According to r2SCAN+D3(BJ), TaS2 (space group R-3m) has a lattice parameter a of 3.362 Å and a lattice constant c of 18.15 Å.
According to r2SCAN, a Se-on-S substitution (SeS) (site 3 of 3) in CdS (cadmium sulfide) (space group #160) (1 out of 12) has a lattice parameter a of 4.176 Å, a lattice constant c of 30.59 Å, an average nearest-neighbor distance at the 4-coordinate dopant site of 2.632 Å and a volumetric strain based on volume per atom of 1.089 %.
At the r2SCAN level, Co4 Rh1 Ta1 (space group #216) shows a lattice parameter a of 6.659 Å.
According to r2SCAN, an Ag-on-Ru substitution (Ag_Ru) in Co1 Ni1 Ru1 V1 (space group #47) (12.5% Ag doping) (remark: doubtful) has a lattice parameter a of 3.603 Å, a unit-cell edge length b of 3.624 Å, a lattice constant c of 3.686 Å, an average nearest-neighbor distance at the 12-coordinate dopant site of 2.620 Å and a volumetric strain based on volume per atom of 0.886 %.
According to r2SCAN, a Ba-on-Sr substitution (BaSr) (5-fold site) in O4 Sr5 (space group #87) (1 out of 20) has a lattice parameter a of 8.363 Å, a lattice constant c of 5.252 Å, an average nearest-neighbor distance at the 5-coordinate dopant site of 2.702 Å and a volumetric strain based on volume per atom of 1.221 %.
According to r2SCAN, Ge substituting for Zn in ZnWO4 (space group P2/c) (1 in 4) has a lattice parameter a of 4.733 Å, a unit-cell edge length b of 5.779 Å, a lattice constant c of 4.958 Å, an average nearest-neighbor distance at the 6-coordinate dopant site of 2.212 Å and a volumetric strain based on volume per atom of 3.144 %.
According to r2SCAN+rVV10, an Al-on-Sn substitution (AlSn) in Sb2 Sn1 Te4 (space group #166) (1 out of 4) has a lattice parameter a of 4.309 Å, a lattice constant c of 41.66 Å, an average nearest-neighbor distance at the 6-coordinate dopant site of 2.942 Å and a volumetric strain based on volume per atom of -2.102 %.
At the HSE06 level, a Cd-on-Sn substitution (CdSn) in Sr₂SnO₄ (strontium orthostannate) (space group #64) (1 out of 4) shows a lattice parameter a of 5.735 Å, a unit-cell edge length b of 12.58 Å, a lattice constant c of 5.844 Å, an average nearest-neighbor distance at the 6-coordinate dopant site of 2.150 Å and a volumetric strain based on volume per atom of 1.675 %.
According to PBEsol, C1 Hf6 N5 (space group #12) has a lattice parameter a of 13.94 Å, a unit-cell edge length b of 3.194 Å, a lattice constant c of 6.383 Å, a mass per unit volume of 13.85 g/cm³, an average distance from each atom to its closest neighbor of 2.240 Å and an angle between the a and c axes of the conventional cell of 103.3 °.
According to r2SCAN, Pd substituting for Fe (site 4 of 4) in Fe13Ge3 (space group Pm-3m) (3.85% Pd) has a lattice parameter a of 5.788 Å, an average nearest-neighbor distance at the 8-coordinate dopant site of 2.572 Å and a volumetric strain based on volume per atom of 0.818 %.
At the PBEsol level, Cu1 Ga2 Ir4 Ni1 (space group #123) shows a lattice parameter a of 4.199 Å and a lattice constant c of 5.948 Å.
According to r2SCAN, Mg1 Rh1 Zr1 (space group #129) has a lattice parameter a of 3.275 Å, a lattice constant c of 10.18 Å, a mass per unit volume of 6.645 g/cm³, an average distance from each atom to its closest neighbor of 2.767 Å and a shortest interatomic distance d_min of 2.751 Å.